Simulation summary

compound & space group & system & theory & remark & average outward breathing displacement of the defect's nearest neighbours [Å] & largest atomic shift in the host crystal [Å] \\
\hline
ordered Ta0.8Nb0.2 & No. 87 & Va_Nb^{0} center, periodic cell with 25 atoms & r2SCAN meta-GGA & - & -0.125 & 0.129 \\
IrN2Sr2 & No. 139 & Va_Sr^{0} center, periodic cell with 25 atoms & r2SCAN meta-GGA & - & 0.202 & 0.251 \\
Co2PtV & No. 123 & Va_V^{0} center, periodic cell with 32 atoms & r2SCAN meta-GGA & doubtful & 0.003 & 0.030 \\
Mo3NbW2 & No. 65 & Va_W^{0} center, periodic cell with 36 atoms & r2SCAN meta-GGA & - & -0.032 & 0.118 \\
C6NbTa5 & No. 164 & Va_C^{0} center (site 2 of 3), periodic cell with 48 atoms & r2SCAN meta-GGA & - & 0.033 & 0.046 \\
AlBa2O6Ru & No. 166 & Va_Al^{0} center (site 1 of 2), periodic cell with 40 atoms & r2SCAN meta-GGA & not the ground state & 0.156 & 0.164 \\
TiV2Si6 & C222 & neutral Si vacancy (next to 5 Si, 1 Ti and 4 V), 36-atom cell & r2SCAN meta-GGA & - & -0.020 & 0.173 \\
Al6AsGaP6 & No. 160 & Ga_Al^{0} center (site 5 of 6), periodic cell with 42 atoms & r2SCAN meta-GGA & - & 0.000 & 0.003 \\
HfPt4Se9Te & No. 156 & Va_Pt^{0} center (site 4 of 4), periodic cell with 45 atoms & r²SCAN+D3(BJ) & - & 0.049 & 0.321 \\
TiAgAl2 & I-4m2 & neutral Al-on-Ag antisite, 36-atom cell & r2SCAN meta-GGA & - & -0.012 & 0.047 \\
F8OW2 & No. 12 & Va_F^{0} center (site 3 of 3), periodic cell with 33 atoms & r²SCAN+rVV10 & - & 0.148 & 1.953 \\
HgS3Se3Zn5 & No. 6 & S_Se^{0} center (site 3 of 3), periodic cell with 24 atoms & r2SCAN meta-GGA & - & -0.078 & 0.087 \\
La8As3PSe4 & R-3m & neutral P-on-As antisite, 32-atom cell & r2SCAN meta-GGA & - & -0.041 & 0.042 \\
La3ScSe8Y3 & No. 166 & Sc_La^{0} center, periodic cell with 30 atoms & r2SCAN meta-GGA & - & -0.158 & 0.164 \\
Cu2PdTi2 & No. 129 & Va_Ti^{0} center (10-fold site), periodic cell with 40 atoms & r2SCAN meta-GGA & - & -0.070 & 0.120 \\
Cu3Mg4Rh & No. 123 & Rh_Cu^{0} center (site 1 of 3), periodic cell with 32 atoms & r2SCAN meta-GGA & - & -0.015 & 0.059 \\
CHf6N5 & No. 10 & Va_N^{0} center (site 1 of 3), periodic cell with 24 atoms & r2SCAN meta-GGA & - & 0.025 & 0.067 \\
FeGe2LaRu & No. 119 & Va_Ge^{0} center, periodic cell with 25 atoms & r2SCAN meta-GGA & - & -0.356 & 0.699 \\
S7SeSn3Ti & No. 160 & Va_Sn^{0} center, periodic cell with 24 atoms & r2SCAN meta-GGA & - & -0.169 & 0.916 \\
ordered InP0.375As0.125Sb0.5 & No. 6 & Va_In^{0} center (site 3 of 8), periodic cell with 32 atoms & r2SCAN meta-GGA & - & -0.190 & 0.465 \\
AlLa5Se8 & No. 82 & Va_Se^{0} center (site 2 of 2), periodic cell with 28 atoms & DFT (PBEsol) & - & -0.008 & 0.199 \\
GeO4Ti & No. 109 & Va_Ti^{0} center, periodic cell with 48 atoms & r2SCAN meta-GGA & - & 0.083 & 0.198 \\
PdAu2In & I-4m2 & neutral Au vacancy (site 2 of 2), 32-atom cell & r2SCAN meta-GGA & - & -0.059 & 0.105 \\
ordered Cd0.5Zn0.5S0.75Se0.25 & No. 3 & Va_Se^{0} center, periodic cell with 32 atoms & r2SCAN meta-GGA & - & -0.250 & 0.771 \\